Relaxed structures from a DFT study of SiHI2 adsorbed on Si-terminated NiSi2(111) precovered with 6.1 I per nm²

They can include metastable forms and reference structures, such as a clean host or a free molecule. Learned potentials proposed many of the starting structures, and made any amorphous part.

A slab (HI9Ni36Si73), relaxed in rev-vdW-DF2 with the first 54 atoms held:
119
Lattice="11.5344 0 0 -5.7672 9.9891 0 0 0 27.5" pbc="T T F"
Si 0 2.22 6
Si 3.845 2.22 6
Si 7.69 2.22 6
Si -1.922 5.55 6
Si 1.922 5.55 6
Si 5.767 5.55 6
Si -3.845 8.879 6
Si 0 8.879 6
Si 3.845 8.879 6
Ni 1.922 1.11 6.785
Ni 5.767 1.11 6.785
Ni 9.612 1.11 6.785
Ni 0 4.44 6.785
Ni 3.845 4.44 6.785
Ni 7.69 4.44 6.785
Ni -1.922 7.769 6.785
Ni 1.922 7.769 6.785
Ni 5.767 7.769 6.785
Si 0 0 7.57
Si 3.845 0 7.57
Si 7.69 0 7.57
Si -1.922 3.33 7.57
Si 1.922 3.33 7.57
Si 5.767 3.33 7.57
Si -3.845 6.659 7.57
Si 0 6.659 7.57
Si 3.845 6.659 7.57
Si 1.922 1.11 9.139
Si 5.767 1.11 9.139
Si 9.612 1.11 9.139
Si 0 4.44 9.139
Si 3.845 4.44 9.139
Si 7.69 4.44 9.139
Si -1.922 7.769 9.139
Si 1.922 7.769 9.139
Si 5.767 7.769 9.139
Ni 0 0 9.924
Ni 3.845 0 9.924
Ni 7.69 0 9.924
Ni -1.922 3.33 9.924
Ni 1.922 3.33 9.924
Ni 5.767 3.33 9.924
Ni -3.845 6.659 9.924
Ni 0 6.659 9.924
Ni 3.845 6.659 9.924
Si 0 2.22 10.709
Si 3.845 2.22 10.709
Si 7.69 2.22 10.709
Si -1.922 5.55 10.709
Si 1.922 5.55 10.709
Si 5.767 5.55 10.709
Si -3.845 8.879 10.709
Si 0 8.879 10.709
Si 3.845 8.879 10.709
Si -1.892 3.315 12.294
Si 1.95 3.317 12.299
Si 5.789 3.308 12.291
Si -3.825 6.636 12.298
Si 0.028 6.648 12.302
Si 3.863 6.645 12.295
Si -5.733 9.974 12.297
Si -1.882 9.968 12.299
Si 1.957 9.972 12.295
Ni 0.03 2.203 13.039
Ni 3.873 2.198 13.03
Ni 7.719 2.203 13.023
Ni -1.899 5.533 13.035
Ni 1.947 5.539 13.043
Ni 5.777 5.522 13.037
Ni -3.806 8.855 13.027
Ni 3.88 8.865 13.037
Ni 0.049 8.866 13.056
Si 1.954 1.088 13.818
Si 9.634 1.096 13.826
Si 0.026 4.426 13.836
Si 7.712 4.42 13.829
Si 5.801 7.746 13.8
Si -1.881 7.752 13.83
Si 5.8 1.099 13.853
Si 3.855 4.413 13.851
Si 1.966 7.75 13.873
Si 0.051 2.2 15.489
Si 3.885 2.184 15.476
Si 7.741 2.199 15.462
Si -1.887 5.523 15.493
Si 1.966 5.534 15.509
Si 5.773 5.516 15.474
Si -3.765 8.84 15.478
Si 0.094 8.857 15.525
Si 3.92 8.861 15.485
Ni 5.847 7.733 16.045
Ni 1.972 1.066 16.069
Ni 5.822 1.099 16.119
Ni 9.655 1.095 16.081
Ni 0.031 4.416 16.092
Ni 3.855 4.394 16.122
Ni 7.704 4.42 16.085
Ni -1.834 7.744 16.084
Ni 2.028 7.74 16.15
Si 5.799 3.306 16.93
Si -3.777 6.638 16.927
Si -5.712 9.955 16.906
Si -1.901 3.308 16.963
Si 1.933 3.271 16.967
Si 0.061 6.628 16.984
Si 3.981 6.64 16.994
Si -1.871 9.96 16.966
Si 1.978 9.978 16.994
Si 4.02 5.877 19.274
I 5.532 9.71 19.341
I 3.811 0.004 19.445
I 1.548 2.964 19.41
I 9.366 3.292 19.433
H 2.657 5.31 19.388
I -3.845 6.684 19.402
I 0.06 6.576 19.471
I 1.795 9.972 19.479
I 5.387 3.69 19.646
I 4.221 6.932 21.527

A slab (HI9Ni36Si73), relaxed in rev-vdW-DF2 with the first 54 atoms held:
119
Lattice="11.5344 0 0 -5.7672 9.9891 0 0 0 27.5" pbc="T T F"
Si 0 2.22 6
Si 3.845 2.22 6
Si 7.69 2.22 6
Si -1.922 5.55 6
Si 1.922 5.55 6
Si 5.767 5.55 6
Si -3.845 8.879 6
Si 0 8.879 6
Si 3.845 8.879 6
Ni 1.922 1.11 6.785
Ni 5.767 1.11 6.785
Ni 9.612 1.11 6.785
Ni 0 4.44 6.785
Ni 3.845 4.44 6.785
Ni 7.69 4.44 6.785
Ni -1.922 7.769 6.785
Ni 1.922 7.769 6.785
Ni 5.767 7.769 6.785
Si 0 0 7.57
Si 3.845 0 7.57
Si 7.69 0 7.57
Si -1.922 3.33 7.57
Si 1.922 3.33 7.57
Si 5.767 3.33 7.57
Si -3.845 6.659 7.57
Si 0 6.659 7.57
Si 3.845 6.659 7.57
Si 1.922 1.11 9.139
Si 5.767 1.11 9.139
Si 9.612 1.11 9.139
Si 0 4.44 9.139
Si 3.845 4.44 9.139
Si 7.69 4.44 9.139
Si -1.922 7.769 9.139
Si 1.922 7.769 9.139
Si 5.767 7.769 9.139
Ni 0 0 9.924
Ni 3.845 0 9.924
Ni 7.69 0 9.924
Ni -1.922 3.33 9.924
Ni 1.922 3.33 9.924
Ni 5.767 3.33 9.924
Ni -3.845 6.659 9.924
Ni 0 6.659 9.924
Ni 3.845 6.659 9.924
Si 0 2.22 10.709
Si 3.845 2.22 10.709
Si 7.69 2.22 10.709
Si -1.922 5.55 10.709
Si 1.922 5.55 10.709
Si 5.767 5.55 10.709
Si -3.845 8.879 10.709
Si 0 8.879 10.709
Si 3.845 8.879 10.709
Si -1.899 3.321 12.296
Si 1.949 3.312 12.292
Si 5.794 3.311 12.296
Si 0.039 6.643 12.297
Si 3.877 6.647 12.295
Si -3.815 6.655 12.3
Si -5.748 9.978 12.3
Si -1.891 9.964 12.298
Si 1.954 9.969 12.3
Ni 0.019 2.212 13.025
Ni 3.872 2.19 13.024
Ni 7.718 2.2 13.033
Ni -1.888 5.545 13.035
Ni 1.963 5.533 13.033
Ni 5.803 5.535 13.033
Ni -3.824 8.876 13.048
Ni 0.042 8.854 13.045
Ni 3.87 8.859 13.047
Si 5.794 1.09 13.828
Si 9.643 1.093 13.836
Si 0.036 4.432 13.836
Si 3.882 4.414 13.814
Si 7.726 4.423 13.817
Si -1.895 7.765 13.826
Si 5.792 7.753 13.841
Si 1.939 1.108 13.852
Si 1.958 7.742 13.871
Si 0.023 2.216 15.466
Si 3.894 2.164 15.46
Si 7.737 2.192 15.491
Si -1.856 5.545 15.489
Si 2.017 5.514 15.476
Si 5.827 5.52 15.481
Si 0.078 8.831 15.51
Si 3.894 8.846 15.518
Si -3.814 8.876 15.511
Ni 1.939 1.117 16.119
Ni 5.822 1.063 16.082
Ni 9.652 1.087 16.092
Ni 0.069 4.439 16.096
Ni 3.926 4.374 16.064
Ni 7.763 4.415 16.067
Ni 2.002 7.71 16.149
Ni 5.808 7.736 16.101
Ni -1.877 7.774 16.077
Si 1.987 3.332 16.926
Si 5.838 3.284 16.925
Si -3.782 6.635 16.924
Si 3.88 0 16.968
Si -1.859 3.315 16.967
Si 0.04 6.64 16.969
Si 3.952 6.557 17.019
Si -5.736 9.974 16.969
Si 1.972 9.961 16.983
I 3.674 0.259 19.435
I 5.869 3.402 19.396
Si 3.451 6.239 19.39
I 7.56 6.691 19.377
I -0.332 6.869 19.413
I 5.634 9.879 19.447
I 7.627 0.025 19.465
I -1.761 3.341 19.45
I 2.142 4.01 19.639
H 2.336 7.19 19.629
I 4.552 6.39 21.633

A slab (HI9Ni36Si73), relaxed in rev-vdW-DF2 with the first 54 atoms held:
119
Lattice="11.5344 0 0 -5.7672 9.9891 0 0 0 27.5" pbc="T T F"
Si 0 2.22 6
Si 3.845 2.22 6
Si 7.69 2.22 6
Si -1.922 5.55 6
Si 1.922 5.55 6
Si 5.767 5.55 6
Si -3.845 8.879 6
Si 0 8.879 6
Si 3.845 8.879 6
Ni 1.922 1.11 6.785
Ni 5.767 1.11 6.785
Ni 9.612 1.11 6.785
Ni 0 4.44 6.785
Ni 3.845 4.44 6.785
Ni 7.69 4.44 6.785
Ni -1.922 7.769 6.785
Ni 1.922 7.769 6.785
Ni 5.767 7.769 6.785
Si 0 0 7.57
Si 3.845 0 7.57
Si 7.69 0 7.57
Si -1.922 3.33 7.57
Si 1.922 3.33 7.57
Si 5.767 3.33 7.57
Si -3.845 6.659 7.57
Si 0 6.659 7.57
Si 3.845 6.659 7.57
Si 1.922 1.11 9.139
Si 5.767 1.11 9.139
Si 9.612 1.11 9.139
Si 0 4.44 9.139
Si 3.845 4.44 9.139
Si 7.69 4.44 9.139
Si -1.922 7.769 9.139
Si 1.922 7.769 9.139
Si 5.767 7.769 9.139
Ni 0 0 9.924
Ni 3.845 0 9.924
Ni 7.69 0 9.924
Ni -1.922 3.33 9.924
Ni 1.922 3.33 9.924
Ni 5.767 3.33 9.924
Ni -3.845 6.659 9.924
Ni 0 6.659 9.924
Ni 3.845 6.659 9.924
Si 0 2.22 10.709
Si 3.845 2.22 10.709
Si 7.69 2.22 10.709
Si -1.922 5.55 10.709
Si 1.922 5.55 10.709
Si 5.767 5.55 10.709
Si -3.845 8.879 10.709
Si 0 8.879 10.709
Si 3.845 8.879 10.709
Si -1.889 3.318 12.286
Si 1.958 3.316 12.289
Si 5.795 3.312 12.278
Si -3.831 6.64 12.299
Si 0.037 6.631 12.307
Si 3.873 6.638 12.284
Si -5.737 9.975 12.287
Si -1.901 9.983 12.305
Si 1.954 9.972 12.286
Ni 0.032 2.207 13.025
Ni 7.729 2.207 13.026
Ni -1.901 5.529 13.036
Ni -3.828 8.863 13.043
Ni 0.034 8.859 13.023
Ni 3.88 8.863 13.022
Ni 3.88 2.23 13.076
Ni 1.978 5.517 13.07
Ni 5.776 5.515 13.059
Si 1.947 1.099 13.827
Si 5.806 1.089 13.801
Si 9.652 1.09 13.816
Si 0.028 4.425 13.826
Si 7.714 4.425 13.831
Si -1.895 7.754 13.807
Si 1.959 7.752 13.827
Si 5.789 7.745 13.852
Si 3.879 4.425 13.962
Si 7.78 2.177 15.426
Si 3.896 8.865 15.44
Si 0.049 2.191 15.469
Si 3.903 2.21 15.501
Si -1.884 5.522 15.492
Si 1.981 5.507 15.527
Si 5.805 5.498 15.466
Si -3.819 8.848 15.495
Si 0.056 8.838 15.465
Ni 1.972 1.091 16.083
Ni 5.839 1.062 16.057
Ni 9.676 1.076 16.075
Ni 0.04 4.415 16.08
Ni 7.728 4.408 16.101
Ni -1.877 7.748 16.055
Ni 1.975 7.737 16.086
Ni 5.794 7.719 16.122
Ni 3.894 4.425 16.378
Si 5.91 3.171 16.896
Si 0.03 6.644 16.943
Si -1.873 9.948 16.903
Si -1.867 3.296 16.951
Si 1.894 3.279 17.002
Si -3.771 6.673 16.987
Si 3.856 6.739 16.992
Si -5.721 9.961 16.969
Si 1.988 9.952 16.951
H 6.091 5.442 18.392
Si 4.885 4.601 18.585
I 3.92 0.25 19.345
I 7.688 0.032 19.44
I 11.499 0.058 19.443
I 9.399 3.425 19.409
I -0.03 6.734 19.408
I 1.755 3.377 19.494
I -3.713 6.929 19.484
I 3.728 6.735 19.699
I 5.503 3.458 20.728
